Simulation summary

Calculations on a two-dimensional (2D) nanosheet of MoW2S3Se3 with HSEsol yield a computed band gap of 2.21 eV.
Calculations on Ga2AsSb [P3m1] with PET-OMAD-S+D3(BJ) (machine-learned potential) yield a volume of 24.7 Å³ per atom.
Calculations on the neutral point defect Cu_i in InGa5PAs5 [P3m1, no. 156] (36-atom cell) with PBEsol yield a computed gap between filled and empty levels of 0.000 eV.
With PBEsol, we obtain for the neutral point defect Nb_Se in a sheet of NbSe2 (36-atom cell) (remark: doubtful) a work function of 5.03 eV.
Calculations on the (100) surface of Nb2AsP [Imm2] (10.1 Å film) with PBE (remark: doubtful: it includes the strain energy of another functional's geometry) yield a surface energy of 2.38 J/m².
Calculations on a (111)-oriented surface of L12 La3In (5.9 Å film) with r2SCAN yield a work function of 3.11 eV.
Calculations on the neutral point defect Ge_W in WGeSi [I4mm, no. 107] (27-atom cell, from the pure elements) with LDA (remark: doubtful: it includes the strain energy of another functional's geometry) yield a defect formation energy of 3.96 eV.
With PBE, we obtain for Ni2MnIn [Fm-3m] a lattice constant a of 6.051 Å, a density of 8.610 g/cm³, a mean distance to the nearest neighbour of 2.620 Å and a shortest distance between two atoms of 2.620 Å. Measurements on it find a = 6.07 Å (Cu2MnAl type).